Within GFN1-xTB (tight binding), a neutral Ge vacancy (site 3 of 3) in SnGe3Si10 (Cm) (28-atom cell) is found to have a theoretical gap between filled and empty levels of 0.000 eV. Within vdW-DF3-opt1, a 2D sheet of ZrS2 (R-3m) (number of layers: 4) is found to have a hole mass (harmonic mean over directions) of 0.257 m_e. Within PET-MAD-S 1.6 (machine-learned potential), IrBiP (P21/c) is found to have a volume of 20.0 Å³ per atom. A neutral Ga vacancy (VGa) (site 2 of 3) in Y2PtGa8 (P4/mmm) (33-atom supercell, referenced to the pure elements) was studied in PBEsol, where its formation energy equals 1.15 eV.